Calculations on Sc2Mg2Hf in R-3m with r²SCAN yield a theoretical density of 4.47 g cm⁻³, a decomposition energy (negative if stable) of 52 meV/atom, an E_coh of 3.55 eV atom⁻¹ and a DOS(E_F) of 0.87 per eV per atom.
Calculations on ZrMnPd6 in Fm-3m with r²SCAN yield a theoretical density of 10.50 g cm⁻³, a decomposition energy (negative if stable) of 26 meV/atom, an E_coh of 4.78 eV atom⁻¹ and a DOS(E_F) of 0.61 per eV per atom.
With r2SCAN+rVV10, we obtain for MnAs2O6 in P-31m a theoretical density of 5.38 g cm⁻³, a decomposition energy (negative if stable) of -35 meV/atom and an E_coh of 4.56 eV atom⁻¹.
In experiments on Nb3B4 (Immm), the density is 7.33 g/cm³ (D7b, orthorhombic). Calculations on Nb3B4 in Immm with r²SCAN yield a theoretical density of 7.30 g cm⁻³, a decomposition energy (negative if stable) of -6 meV/atom, an E_coh of 7.11 eV atom⁻¹ and a DOS(E_F) of 0.28 per eV per atom.
With r²SCAN, we obtain for indium manganite in P63/mmc a theoretical density of 6.27 g cm⁻³, a decomposition energy (negative if stable) of -4 meV/atom and an E_coh of 4.80 eV atom⁻¹.
Calculations on Sc2Mn3RhSi4 in P-4m2 with r²SCAN yield a theoretical density of 5.21 g cm⁻³, a decomposition energy (negative if stable) of 24 meV/atom, an E_coh of 4.87 eV atom⁻¹ and a DOS(E_F) of 0.35 per eV per atom.
With r²SCAN, we obtain for Mo4Cr5 in I4/mmm a theoretical density of 8.39 g cm⁻³, a decomposition energy (negative if stable) of 121 meV/atom, an E_coh of 4.32 eV atom⁻¹ and a DOS(E_F) of 0.27 per eV per atom.
Calculations on Pr3TmO6 in R-3 with r²SCAN yield a theoretical density of 6.81 g cm⁻³ and a decomposition energy (negative if stable) of -7 meV/atom.
Calculations on PaSc2 in R-3m with r²SCAN yield a theoretical density of 7.28 g cm⁻³, a decomposition energy (negative if stable) of 46 meV/atom, an E_coh of 4.76 eV atom⁻¹ and a DOS(E_F) of 1.58 per eV per atom.
With r2SCAN+rVV10, we obtain for Ag32Sn7MoSe32 in Cm a theoretical density of 6.59 g cm⁻³, a decomposition energy (negative if stable) of 53 meV/atom and an E_coh of 3.22 eV atom⁻¹.
With r²SCAN, we obtain for Ba5Rh2 in C2/c a theoretical density of 5.41 g cm⁻³, a decomposition energy (negative if stable) of 49 meV/atom, an E_coh of 3.18 eV atom⁻¹ and a DOS(E_F) of 0.68 per eV per atom.
Experiment gives MoGe2 (β, MoSi2 type, I4/mmm) a density of 8.91 g/cm³ (calculated from X-ray cell). With r²SCAN, we obtain for molybdenum digermanide in P6222 a theoretical density of 8.88 g cm⁻³, a decomposition energy (negative if stable) of 93 meV/atom and an E_coh of 4.51 eV atom⁻¹.
With r²SCAN, we obtain for Zn6VO4(PO4)3 in P1 a theoretical density of 3.91 g cm⁻³, a decomposition energy (negative if stable) of 5 meV/atom and an E_coh of 4.77 eV atom⁻¹.
Calculations on Sc6F in P-31m with r²SCAN yield a theoretical density of 3.18 g cm⁻³, an E_coh of 4.30 eV atom⁻¹ and a DOS(E_F) of 1.172 per eV per atom.
Calculations on Dy5Zn3 in I4/mcm with r²SCAN yield a theoretical density of 8.31 g cm⁻³, a decomposition energy (negative if stable) of 45 meV/atom and a DOS(E_F) of 0.70 per eV per atom.
Calculations on NaRu2Ga2C in P4/mmm with r²SCAN yield a theoretical density of 6.77 g cm⁻³, a decomposition energy (negative if stable) of 132 meV/atom, an E_coh of 4.58 eV atom⁻¹ and a DOS(E_F) of 0.32 per eV per atom.